First-principles data

When B_i in boron nitride (space group #216) (charge 0, spin 1/2, about C2v symmetry, nucleus: B with 4 N at 1.54 to 1.58 Å, 2.43 Å from the atom with the most spin, mean of 2 alike) is calculated with HSE06 (remark: in a test radical the isotropic part was over 25% off the all-electron value), the isotropic ¹¹B hyperfine coupling a is 3.50 MHz and the axial ¹¹B hyperfine coupling b (A∥ = a + 2b) is 1.07 MHz.
We ran PBEsol on HSE06 geometries on B on Si's site next to a vacancy of O in Si2N2O (space group Cmc21) (charge 0, spin 1/2, about C1 symmetry, nucleus: B with 3 N at 1.47 to 1.48 Å, part of the defect, 3.75 Å from the atom with the most spin) and found that its isotropic ¹¹B hyperfine coupling a is -0.35 MHz, its axial ¹¹B hyperfine coupling b (A∥ = a + 2b) is 0.72 MHz, its quadrupole coupling eQVzz/h of ¹¹B is 3.01 MHz and its net spin on the atom (in its Voronoi cell) is 0.025 electrons.
We ran DD-PBE0 on HSE06 geometries on a nearest-neighbor B_Si–C_i pair in diamond cubic silicon (charge 0, spin 1/2, about C2v symmetry, nucleus: B with 1 C at 1.47 Å and 2 Si at 2.04 Å, part of the defect, 1.47 Å from the atom with the most spin) and found that its isotropic ¹¹B hyperfine coupling a is -23.6 MHz, its axial ¹¹B hyperfine coupling b (A∥ = a + 2b) is -1.78 MHz, its quadrupole coupling eQVzz/h of ¹¹B is 4.69 MHz and its net spin on the atom (in its Voronoi cell) is 0.010 electrons.
When a nearest-neighbor B_Si–F_i pair in α-quartz silica (charge -1, spin 1/2, about C1 symmetry, nucleus: B with 3 O at 1.36 to 1.37 Å, part of the defect, 3.24 Å from the atom with the most spin) is calculated with HSE06 (remark: in a test radical the isotropic part was over 25% off the all-electron value), the isotropic ¹¹B hyperfine coupling a is -0.09 MHz and the axial ¹¹B hyperfine coupling b (A∥ = a + 2b) is 0.51 MHz.
We ran r²SCAN on HSE06 geometries on a nearest-neighbor B_Si–C_N pair in beta-silicon nitride (charge -1, spin 1/2, on the N site with 3 Si at a mean 1.73 Å, about Cs symmetry, nucleus: B with 3 N at 1.62 Å and 1 C at 1.64 Å, part of the defect, 1.64 Å from the atom with the most spin) (remark: in a test radical the isotropic part was over 25% off the all-electron value) and found that its isotropic ¹¹B hyperfine coupling a is -27.9 MHz and its axial ¹¹B hyperfine coupling b (A∥ = a + 2b) is 1.35 MHz.
We ran DD-PBE0 on HSE06 geometries on a nearest-neighbor B_Si–O_i pair in 4H-silicon carbide (space group #186) (4H polytype, charge 0, spin 1/2, on the hexagonal site of Si, about C1 symmetry, nucleus: B with 1 O at 1.38 Å and 2 C at 1.59 Å, part of the defect, 2.59 Å from the atom with the most spin) and found that its isotropic ¹¹B hyperfine coupling a is -1.76 MHz, its axial ¹¹B hyperfine coupling b (A∥ = a + 2b) is 2.25 MHz, its quadrupole coupling eQVzz/h of ¹¹B is 4.24 MHz and its net spin on the atom (in its Voronoi cell) is 0.020 electrons.
When B_i in baddeleyite-type hafnium oxide (charge 0, spin 1/2, about C1 symmetry, nucleus: B with 2 O at 1.48 to 1.50 Å and 3 Hf at 2.36 to 2.74 Å, part of the defect and with the most spin) is calculated with PBEsol on HSE06 geometries (remark: this charge is never the stable one), the isotropic ¹¹B hyperfine coupling a is 82.2 MHz, the axial ¹¹B hyperfine coupling b (A∥ = a + 2b) is 23.8 MHz, the quadrupole coupling eQVzz/h of ¹¹B is -2.05 MHz and the net spin on the atom (in its Voronoi cell) is 0.371 electrons.
When a nearest-neighbor B_Ga–N_i pair in alpha-gallium nitride (charge 0, spin 1/2, about Cs symmetry, nucleus: B with 4 N at 1.50 to 1.65 Å, part of the defect, 1.5 Å from the atom with the most spin) is calculated with DD-PBE0 on HSE06 geometries, the isotropic ¹¹B hyperfine coupling a is -17.6 MHz, the axial ¹¹B hyperfine coupling b (A∥ = a + 2b) is 2.64 MHz, the quadrupole coupling eQVzz/h of ¹¹B is -0.54 MHz and the net spin on the atom (in its Voronoi cell) is 0.001 electrons.
We ran r²SCAN on HSE06 geometries on a nearest-neighbor B_Ge–V_Ge pair in diamond-cubic germanium (at the measured lattice, charge 0, spin 1/2, about Cs symmetry, nucleus: B with 3 Ge at 2.08 Å, part of the defect, 4.39 Å from the atom with the most spin) (remark: sensitive to the k-mesh; in a test radical the isotropic part was over 25% off the all-electron value) and found that its isotropic ¹¹B hyperfine coupling a is 2.80 MHz and its axial ¹¹B hyperfine coupling b (A∥ = a + 2b) is 0.39 MHz.